At the r2SCAN level, substitutional Mg on the Si site at the interstitial-type Frank partial dislocation in silicon (Fd-3m, No. 227) (Burgers vector 1/3⟨111⟩, line along ⟨110⟩, fault plane (111), core structure: 5/7 ring, with every atom fourfold, one defect per 15.4 Å of line) (remark: this method missed its lab check) shows a defect–dislocation interaction energy at EF = Eg/2 above the VBM, attraction counted as positive, charge 0 at the core and -1 in bulk of 2.55 eV and a binding energy to the dislocation in charge state 0 (positive = attractive) of 2.67 eV.
According to HSE06 on r²SCAN geometries, C-site S at the C-core 90° partial (Shockley type, basal plane) in silicon carbide (P63mc, No. 186) (4H polytype, Burgers vector 1/3⟨1-100⟩, line along ⟨11-20⟩, glide plane (0001), core structure: glide set, with the double-period reconstruction, one defect per 12.3 Å of line) (remark: the same calculation in r2SCAN missed its lab check in Si; the clean core has a lower form, which was corrected for) has a defect–dislocation interaction energy at EF = Eg/2 above the VBM, attraction counted as positive, charge +1 at the core and +2 in bulk of 1.31 eV, a binding energy to the dislocation in charge state +2 (positive = attractive) of 0.97 eV, a binding energy to the dislocation in charge state +1 (positive = attractive) of 2.33 eV and a binding energy to the dislocation in charge state 0 (positive = attractive) of 3.23 eV.